Computed values

r²SCAN + spin-orbit coupling predicts that BaLaAuTeSe₂ (Cmcm, No. 63) has an electrical conductivity per relaxation time σ/τ of the undoped material at 600 K of 1.1e-05 ×10¹⁸ per Ω m s.
HSE06 + spin-orbit coupling predicts that SrSnTa₂O₇ (I-4m2, No. 119) has an electrical conductivity per relaxation time σ/τ of the undoped material at 600 K of 2.2e-05 ×10¹⁸ per Ω m s.
r²SCAN + spin-orbit coupling gives PtGeS₃ (C2/m, No. 12) an electrical conductivity per relaxation time σ/τ of the undoped material at 600 K of 1.4e-05 ×10¹⁸ per Ω m s.
HSE06 + spin-orbit coupling predicts that HgGeSe (P3m1, No. 156) has an electrical conductivity per relaxation time σ/τ of the undoped material at room temperature of 0.075 ×10¹⁸ per Ω m s.
HSE predicts that Ruddlesden–Popper Nd₂Ti₂O₅S₂ has an electrical conductivity per relaxation time σ/τ of the undoped material at 900 K of 4.1e-05 ×10¹⁸ per Ω m s.
HSE06 + spin-orbit coupling gives Sr6SbP3 (P21/m) an intrinsic electrical conductivity in the most conductive direction divided by the relaxation time at 600 K of 5.1e-05 ×10¹⁸ per Ω m s, an undoped conductivity-to-relaxation-time ratio in the second most conductive principal direction at 600 K of 2.1e-05 ×10¹⁸ per Ω m s and an intrinsic conductivity per relaxation time σ/τ at 600 K along the least conductive axis of 1.3e-05 ×10¹⁸ per Ω m s.
r²SCAN + spin-orbit coupling predicts that Ba₂GeAs₂ (P2₁/c, No. 14) (remark: The undoped crystal's own electrons and holes change the coefficient by 10 μV/K or more up to 10¹⁸ per cm³ at 600 K and up to 10¹⁹ at 900 K, and the second set's often at heavier doping and lower temperature too. Those values, of which some even have their sign reversed, hang on the gap, and on giving electrons and holes the same relaxation time. r2SCAN usually makes a gap too narrow. HSE06 gives these bands a gap of 0.91 eV) has an intrinsic conductivity per relaxation time σ/τ at room temperature along the least conductive axis of 4.2e-06 ×10¹⁸ per Ω m s.
r²SCAN + spin-orbit coupling gives Sr₄AsNTe (Cmcm, No. 63) (remark: The undoped crystal's own electrons and holes change the coefficient by 10 μV/K or more up to 10¹⁹ per cm³ at 900 K, and the second set's often at heavier doping and lower temperature too. Those values hang on the gap, and on giving electrons and holes the same relaxation time. r2SCAN usually makes a gap too narrow. HSE06 gives these bands a gap of 1.13 eV) an undoped electrical conductivity over relaxation time along the a axis at room temperature of 4.5e-06 ×10¹⁸ per Ω m s, a conductivity-to-relaxation-time ratio (undoped, b direction, 300 K) of 1.3e-06 ×10¹⁸ per Ω m s and a ratio of c-axis electrical conductivity to relaxation time at room temperature without doping of 4.4e-06 ×10¹⁸ per Ω m s.
r²SCAN + spin-orbit coupling predicts that double perovskite Ba₂MgUO₆ (remark: The undoped crystal's own electrons and holes change the coefficient by 10 μV/K or more up to 10¹⁸ per cm³ at 900 K, and the second set's often at heavier doping and lower temperature too. Those values hang on the gap, and on giving electrons and holes the same relaxation time. r2SCAN usually makes a gap too narrow. HSE06 gives these bands a gap of 3.63 eV; The electrons are so heavy that they may hop rather than move in bands, which the calculation assumes) has an electrical conductivity per relaxation time σ/τ of the undoped material at 900 K of 8.2e-05 ×10¹⁸ per Ω m s.
HSE06 + spin-orbit coupling predicts that Cd2SnSiAs4 (I-42m) has an undoped electrical conductivity over relaxation time along the a axis at room temperature of 0.14 ×10¹⁸ per Ω m s, an undoped electrical conductivity over relaxation time along the a axis at 600 K of 0.79 ×10¹⁸ per Ω m s, an undoped electrical conductivity over relaxation time along the a axis at 900 K of 2.3 ×10¹⁸ per Ω m s, a ratio of c-axis electrical conductivity to relaxation time at room temperature without doping of 0.059 ×10¹⁸ per Ω m s, a ratio of c-axis electrical conductivity to relaxation time at 600 K without doping of 0.43 ×10¹⁸ per Ω m s and a ratio of c-axis electrical conductivity to relaxation time at 900 K without doping of 1.3 ×10¹⁸ per Ω m s.
HSE06 + spin-orbit coupling gives Sr2MgP2 (Cmc21) an electrical conductivity per relaxation time σ/τ of the undoped material at 900 K of 2.9e-05 ×10¹⁸ per Ω m s.
HSE06 + spin-orbit coupling predicts that YZn₃N₃ (P6₃/mmc, No. 194) has an electrical conductivity per relaxation time σ/τ of the undoped material at 900 K of 5.7e-05 ×10¹⁸ per Ω m s.
HSE06 + spin-orbit coupling predicts that Cs2PdI6 (Fm-3m) has an electrical conductivity per relaxation time σ/τ of the undoped material at room temperature of 0.0015 ×10¹⁸ per Ω m s, an electrical conductivity per relaxation time σ/τ of the undoped material at 600 K of 0.21 ×10¹⁸ per Ω m s and an electrical conductivity per relaxation time σ/τ of the undoped material at 900 K of 1.4 ×10¹⁸ per Ω m s.
HSE06 + spin-orbit coupling gives HgCd₂O₃ (Imm2, No. 44) an undoped electrical conductivity over relaxation time along the a axis at room temperature of 0.0098 ×10¹⁸ per Ω m s, an undoped electrical conductivity over relaxation time along the a axis at 600 K of 0.37 ×10¹⁸ per Ω m s, an undoped electrical conductivity over relaxation time along the a axis at 900 K of 1.4 ×10¹⁸ per Ω m s, a conductivity-to-relaxation-time ratio (undoped, b direction, 300 K) of 0.0097 ×10¹⁸ per Ω m s, a conductivity-to-relaxation-time ratio (undoped, b direction, 600 K) of 0.36 ×10¹⁸ per Ω m s and a conductivity-to-relaxation-time ratio (undoped, b direction, 900 K) of 1.4 ×10¹⁸ per Ω m s.
HSE06 + spin-orbit coupling gives rocksaline MgMoN₂ an electrical conductivity per relaxation time σ/τ of the undoped material at 600 K of 5.9e-05 ×10¹⁸ per Ω m s.
r²SCAN + spin-orbit coupling gives Sr2Pd3P3 (Immm) (remark: The undoped crystal's own electrons and holes change the coefficient by 10 μV/K or more up to 10²¹ per cm³ at 300 K, up to 10²¹ at 600 K and up to 10²¹ at 900 K, and the second set's often at heavier doping and lower temperature too. Those values, of which some even have their sign reversed, hang on the overlap, and on giving electrons and holes the same relaxation time. r2SCAN can close a real gap) a ratio of c-axis electrical conductivity to relaxation time at room temperature without doping of 62 ×10¹⁸ per Ω m s.
HSE06 + spin-orbit coupling gives Cu₃VTeS₃ (R3m, No. 160) an undoped electrical conductivity over relaxation time along the a axis at 900 K of 0.00074 ×10¹⁸ per Ω m s and a ratio of c-axis electrical conductivity to relaxation time at 900 K without doping of 0.00078 ×10¹⁸ per Ω m s.
HSE06 + spin-orbit coupling gives titanium aluminum carbide 312 MAX phase a ratio of c-axis electrical conductivity to relaxation time at room temperature without doping of 65 ×10¹⁸ per Ω m s, a ratio of c-axis electrical conductivity to relaxation time at 600 K without doping of 69 ×10¹⁸ per Ω m s and a ratio of c-axis electrical conductivity to relaxation time at 900 K without doping of 75 ×10¹⁸ per Ω m s.
r²SCAN + spin-orbit coupling gives Rb₂AgAsS₄ (P-1, No. 2) an electrical conductivity per relaxation time σ/τ of the undoped material at 900 K of 6.4e-05 ×10¹⁸ per Ω m s.
r²SCAN + spin-orbit coupling gives Hg5Te4Se (R3m) (remark: The undoped crystal's own electrons and holes change the coefficient by 10 μV/K or more up to 10¹⁹ per cm³ at 300 K, up to 10²⁰ at 600 K and up to 10²⁰ at 900 K, and the second set's often at heavier doping and lower temperature too. Those values, of which some even have their sign reversed, hang on the overlap, and on giving electrons and holes the same relaxation time. r2SCAN can close a real gap. HSE06 gives these bands no gap) a ratio of c-axis electrical conductivity to relaxation time at room temperature without doping of 0.36 ×10¹⁸ per Ω m s, a ratio of c-axis electrical conductivity to relaxation time at 600 K without doping of 1.1 ×10¹⁸ per Ω m s and a ratio of c-axis electrical conductivity to relaxation time at 900 K without doping of 1.9 ×10¹⁸ per Ω m s.
r²SCAN + spin-orbit coupling gives Bi3W2SbO12 (P1) an intrinsic electrical conductivity in the most conductive direction divided by the relaxation time at 900 K of 5.9e-05 ×10¹⁸ per Ω m s, an undoped conductivity-to-relaxation-time ratio in the second most conductive principal direction at 900 K of 4.2e-05 ×10¹⁸ per Ω m s and an intrinsic conductivity per relaxation time σ/τ at 900 K along the least conductive axis of 2.1e-06 ×10¹⁸ per Ω m s.
r²SCAN + spin-orbit coupling gives TiMo₂Se₄S₂ (P3m1, No. 156) (remark: The undoped crystal's own electrons and holes change the coefficient by 10 μV/K or more up to 10²⁰ per cm³ at 300 K, up to 10²⁰ at 600 K and up to 10²¹ at 900 K, and the second set's often at heavier doping and lower temperature too. Those values, of which some even have their sign reversed, hang on the overlap, and on giving electrons and holes the same relaxation time. r2SCAN can close a real gap. HSE06 gives these bands a gap of 0.05 eV) a ratio of c-axis electrical conductivity to relaxation time at room temperature without doping of 0.99 ×10¹⁸ per Ω m s, a ratio of c-axis electrical conductivity to relaxation time at 600 K without doping of 1.6 ×10¹⁸ per Ω m s and a ratio of c-axis electrical conductivity to relaxation time at 900 K without doping of 3.9 ×10¹⁸ per Ω m s.
r²SCAN + spin-orbit coupling gives Ca₃GaAs₃ (Pnma, No. 62) (remark: The undoped crystal's own electrons and holes change the coefficient by 10 μV/K or more up to 10¹⁹ per cm³ at 900 K, and the second set's often at heavier doping and lower temperature too. Those values hang on the gap, and on giving electrons and holes the same relaxation time. r2SCAN usually makes a gap too narrow. HSE06 gives these bands a gap of 0.95 eV) an electrical conductivity per relaxation time σ/τ of the undoped material at room temperature of 3.2e-06 ×10¹⁸ per Ω m s.
HSE06 + spin-orbit coupling gives 3R-calcium disilicide an electrical conductivity per relaxation time σ/τ of the undoped material at room temperature of 81 ×10¹⁸ per Ω m s, an electrical conductivity per relaxation time σ/τ of the undoped material at 600 K of 84 ×10¹⁸ per Ω m s and an electrical conductivity per relaxation time σ/τ of the undoped material at 900 K of 88 ×10¹⁸ per Ω m s.